Simulation summary

SevenNet-l3i5 (machine-learned potential) predicts that monoclinic MgZnGe2O6 (C2/c) has a transverse sound velocity v_t of the polycrystalline aggregate of 2.837 km/s and a Debye temperature from elastic constants of 413.0 K.
vdW-DF-C09 predicts that CsRbHfF6 (P3m1) has a transverse sound velocity v_t of the polycrystalline aggregate of 1.778 km/s and a Debye temperature from elastic constants of 228.9 K.